Computed values

Crystal, Symmetry, System, Method, Density of states within about 0.2 eV of the Fermi level [states/eV per atom]
Ca2W2N5(001) surface, #12, slab thickness = 11.4 Å, r²SCAN, 0.245